DFT results

We ran r2SCAN+rVV10 on the strontium gold selenide Sr₈Au₂Se₇ [R3̄m] (spin-unpolarized) and found that its volume per atom is 29.9 Å³ per atom.
We ran DFT (r2SCAN) on CsRbBa₃Mo₃Re₂O₂₀ [C2] and found that its formation energy is -2.45 eV per atom.
We ran DFT (r2SCAN) on GdRhO3 [Pnma] and found that its formation energy is -2.38 eV per atom.
When LiBa₂₄Sb₆I₂₉ [C2/m] is calculated with HSEsol, the formation energy is -1.77 eV per atom.
When intermetallic LuTa₄Re₃Os₂ [P4/mmm] is calculated with DFT (r2SCAN), the volume per atom is 16.6 Å³ per atom.
We ran r2SCAN+rVV10 on Sr₃GeO₅ [P4/ncc] and found that its magnetic moment per atom is 0.00 Bohr magnetons per atom.
When the strontium niobium oxide Sr₅Nb₄O₁₅ [P3̄c1] is calculated with DFT (r2SCAN), the formation energy is -3.21 eV per atom.
When the lithium indium rhodium fluoride Li₃In₃Rh₄F₂₄ [R3̄] is calculated with DFT (PBEsol), the volume per atom is 12.0 Å³ per atom.
When NaYbAlH₂F₄ [P321] is calculated with DFT (r2SCAN), the formation energy is -2.61 eV per atom.
We ran DFT (r2SCAN) on PtZn₁₅Sn₈Si₈P₃₂ [P4̄] and found that its volume per atom is 20.7 Å³ per atom.
When the lithium magnesium rhodium fluoride LiMg₄RhF₁₂ [P2₁2₁2] is calculated with hybrid DFT (HSE06), the theoretical energy band gap is 4.71 eV.
When intermetallic Ce₂CuGa₃ [P6/mmm] is calculated with DFT (r2SCAN), the volume per atom is 22.2 Å³ per atom.